First-principles data

Ti-Ta-Mo compound Ti₂Ta₃Mo₄ (No. 164) / r²SCAN / bulk elastic modulus: 201 GPa
Tl₃Bi₂PuTe₆ (thallium bismuth plutonium telluride) (No. 12) / r²SCAN+rVV10 shifted to the HSE06 gap / refractive index extrapolated to infinite wavelength: 3.81 / clamped-ion dielectric permittivity ε(∞): 14.5 / n(589 nm): 5.29 / optical anisotropy Δn in the long-wavelength limit: 0.057 / birefringence at a wavelength of 589 nm: 0.326 / direct absorption edge (α = 1 μm⁻¹): 1.56 eV